MnP-type IrSi (Pnma, #62) was studied in r2SCAN+rVV10, where its density equals 13.05 g/cm3, its E_compound − E_competing phases equals -31 meV/atom, its cohesive energy equals 6.93 eV per atom and its electronic density of states at the Fermi level N(EF) equals 0.34 per eV per atom. Measurements on IrSi (Pnma) find a density of 13.1 g/cm³. GaGe2Bi (I-42d, #122) was studied in r2SCAN+rVV10, where its density equals 6.48 g/cm3, its E_compound − E_competing phases equals 107 meV/atom, its cohesive energy equals 3.31 eV per atom and its electronic density of states at the Fermi level N(EF) equals 0.07 per eV per atom. KLuMgSe3 (Cmcm, #63) was studied in DFT-r2SCAN, where its density equals 4.69 g/cm3, its E_compound − E_competing phases equals 57 meV/atom and its cohesive energy equals 4.17 eV per atom. Ca3Ti2O7 (Cmc21) was studied in DFT-r2SCAN, where its density equals 3.81 g/cm3, its E_compound − E_competing phases equals 11 meV/atom and its cohesive energy equals 6.36 eV per atom. Experiment gives it a density of 3.75 g/cm³ (annealed at 1200 C). Within r2SCAN+rVV10, RuIn15As16 (I-43m, #217) is found to have a density of 5.66 g/cm3, an E_compound − E_competing phases of 76 meV/atom, a cohesive energy of 3.27 eV per atom and an electronic density of states at the Fermi level N(EF) of 0.19 per eV per atom. Within r2SCAN+U, BaMn2Fe4O11 (Cc) is found to have a density of 5.47 g/cm3 and an E_compound − E_competing phases of -15 meV/atom. Within DFT-r2SCAN, quaternary Heusler MnCoNiSn is found to have a density of 8.79 g/cm3, an E_compound − E_competing phases of -14 meV/atom, a cohesive energy of 4.18 eV per atom and an electronic density of states at the Fermi level N(EF) of 0.22 per eV per atom. Within r2SCAN+D4, AsSe2 (C2/m, #12) is found to have a density of 5.14 g/cm3 and an E_compound − E_competing phases of 40 meV/atom.